First-principles data

Calculations on Bi2Pd2Te5 (space group P-3m1) with r2SCAN yield a solar-weighted absorptance of a planar surface of 19 %, a plasmonic quality factor −ε1/ε2 at 532 nm of 1.59, a reflectivity R(λ = 532 nm) of 79 % and a visible light transmittance of a film 10 nm thick of 20 %. Calculations on tetragonal Zr2Sb (space group I4/mmm) with r2SCAN yield a solar-weighted absorptance of a planar surface of 45 %, a plasmonic quality factor −ε1/ε2 at 532 nm of 0.00, a reflectivity R(λ = 532 nm) of 46 % and a visible light transmittance of a film 10 nm thick of 33 %. Calculations on tetragonal SrCu2Si2 (space group I4/mmm) with r2SCAN yield a solar-weighted absorptance of a planar surface of 44 %, a plasmonic quality factor −ε1/ε2 at 633 nm of 0.00, a reflectivity R(λ = 633 nm) of 41 % and a visible light transmittance of a 10 nm thick film of 43 %. With r2SCAN, we obtain for cubic Li15Cu8Sn6 (space group Fm-3m) a solar-weighted absorptance of a planar surface of 36 %, a plasmonic quality factor −ε1/ε2 at 633 nm of 0.65, a reflectivity R(λ = 633 nm) of 60 %, a visible light transmittance of a film 10 nm thick of 43 %, a reflectivity difference ΔR between polarisations at λ = 633 nm of 0 points and a middle principal plasma frequency normalised by the highest of 1. Calculations on tetragonal SrAl4 (space group I4/mmm) with r2SCAN yield a solar-weighted absorptance of a planar surface of 40 %, a plasmonic quality factor −ε1/ε2 at 532 nm of 0.00, a reflectivity R(λ = 532 nm) of 60 %, a visible light transmittance of a film 10 nm thick of 13 % and a reflectivity difference ΔR between polarisations at λ = 532 nm of 0 points. Calculations on L12 NbZn3 with r2SCAN yield a solar-weighted absorptance of a planar surface of 52 %, a plasmonic quality factor −ε1/ε2 at 633 nm of 0.00 and a reflectivity R(λ = 633 nm) of 36 %. With r2SCAN, we obtain for orthorhombic PdAg4Cd2In2 (space group Fmmm) a solar-weighted absorptance of a planar surface of 22 %, a plasmonic quality factor −ε1/ε2 at 633 nm of 1.18, a reflectivity R(λ = 633 nm) of 74 %, a visible light transmittance of a film 10 nm thick of 31 %, a reflectivity difference ΔR between polarisations at λ = 633 nm of 11 points and a mean imaginary relative permittivity ε″ due to interband transitions in the 800–2500 nm range of 26.4. Calculations on cubic CaAuBi with r2SCAN yield a solar-weighted absorptance of a planar surface of 53 %, a plasmonic quality factor −ε1/ε2 at 633 nm of 0.00, a reflectivity R(λ = 633 nm) of 48 % and a visible light transmittance of a film 10 nm thick of 24 %. Calculations on alpha-Ta5Si3 with r2SCAN+rVV10 yield a solar-weighted absorptance of a planar surface of 43 %, a plasmonic quality factor −ε1/ε2 at 633 nm of 0.00, a reflectivity R(λ = 633 nm) of 53 %, a visible light transmittance of a film 10 nm thick of 24 %, a reflectivity difference ΔR between polarisations at λ = 633 nm of 0 points and a middle principal plasma frequency normalised by the highest of 0.96. With r2SCAN, we obtain for orthorhombic Sr2In (space group Pnma) a solar-weighted absorptance of a planar surface of 47 %, a plasmonic quality factor −ε1/ε2 at 633 nm of 0.20, a reflectivity R(λ = 633 nm) of 54 %, a visible light transmittance of a film 10 nm thick of 35 %, a reflectivity difference ΔR between polarisations at λ = 633 nm of 17 points and a middle principal plasma frequency normalised by the highest of 0.69. With r2SCAN, we obtain for Li19Cu6Cl17 (space group Cmmm) a solar-weighted absorptance of a planar surface of 70 % and a middle principal plasma frequency normalised by the highest of 0.96. Calculations on Mg3In (space group I4/mmm) with r2SCAN yield a solar-weighted absorptance of a planar surface of 14 %, a plasmonic quality factor −ε1/ε2 at 300 nm of 4.14, a reflectivity R(λ = 300 nm) of 86 %, a visible light transmittance of a film 10 nm thick of 19 % and a reflectivity difference ΔR between polarisations at λ = 300 nm of 4 points. With r2SCAN, we obtain for orthorhombic Sr2Pd2Cd (space group Immm) a solar-weighted absorptance of a planar surface of 41 %, a plasmonic quality factor −ε1/ε2 at 633 nm of 0.25, a reflectivity R(λ = 633 nm) of 47 %, a visible light transmittance of a film 10 nm thick of 42 %, a reflectivity difference ΔR between polarisations at λ = 633 nm of 22 points and a middle principal plasma frequency normalised by the highest of 0.83. Calculations on hexagonal SrHgC4 (space group P6/mmm) with r2SCAN+rVV10 yield a solar-weighted absorptance of a planar surface of 51 %, a plasmonic quality factor −ε1/ε2 at 633 nm of 0.00, a reflectivity R(λ = 633 nm) of 32 % and a reflectivity difference ΔR between polarisations at λ = 633 nm of 23 points. With r2SCAN+rVV10, we obtain for rhombohedral Sn4As3 (space group R-3m) a solar-weighted absorptance of a planar surface of 28 %, a plasmonic quality factor −ε1/ε2 at 1550 nm of 0.00, a reflectivity R(λ = 1550 nm) of 56 %, a visible light transmittance of a film 10 nm thick of 8 %, a reflectivity difference ΔR between polarisations at λ = 1550 nm of 2 points and a middle principal plasma frequency normalised by the highest of 1. With r2SCAN, we obtain for orthorhombic NbFeSi (space group Pnma) a solar-weighted absorptance of a planar surface of 44 %, a plasmonic quality factor −ε1/ε2 at 633 nm of 0.00, a reflectivity R(λ = 633 nm) of 53 %, a reflectivity difference ΔR between polarisations at λ = 633 nm of 6 points and a middle principal plasma frequency normalised by the highest of 0.98.